Computed values

* hexagonal Rh5B4(10-11) surface (space group P63/mmc, No. 194), Rh-terminated, with Rh (out of RhB), B, B, B (out of RhB), Rh, B and Rh beneath: DFT (r2SCAN) work function 4.64 eV
* MnCu4In (space group P63mc), (0001) surface, ending in 3 Cu over In: DFT (r2SCAN) work function 4.44 eV
* tetragonal Pt3Ga(110) surface (space group I4/mcm, No. 140), Pt-terminated, with 2 Pt beneath: DFT (r2SCAN) work function 5.44 eV
* tetragonal TbRh2B2C(101) surface (space group I4/mmm, No. 139), Tb-terminated, with Rh beneath: DFT (r2SCAN) work function 3.18 eV
* Co6GaAl5 (space group Cmmm), (001) surface, ending in GaAl2 over 3 Co: DFT (r2SCAN) work function 3.77 eV
* Hf2GaC (space group P63/mmc), (10-11) surface, ending in half a plane of C over Ga: DFT (r2SCAN) work function 4.01 eV
* tetragonal Pd3Pt2Ag(001) surface (space group P4/mmm, No. 123), Pd-terminated, with Pt, Pd and Pt beneath: DFT (r2SCAN) work function 5.04 eV
* tetragonal Ba2Mg3In5(001) surface (space group P-4m2, No. 115), In-terminated, with 2 Mg beneath: DFT (r2SCAN) work function 4.06 eV
* tetragonal Mn2RuSn(112) surface (space group I-4m2, No. 119), Mn2RuSn-terminated, with Mn2RuSn beneath: DFT (r2SCAN) work function 4.41 eV
* LaPd6Ga4 (space group P-6m2), (20-21) surface, ending in PdGa over Pd: DFT (r2SCAN) work function 4.26 eV
* monoclinic Ti4CO5(201) surface (space group C2/m, No. 12), O-terminated, with O, Ti and Ti beneath: r2SCAN+U work function 4.44 eV
* tetragonal LaRuGe3(101) surface (space group I4mm, No. 107), terminated by a half layer of La, with Ge beneath: DFT (r2SCAN) work function 3.19 eV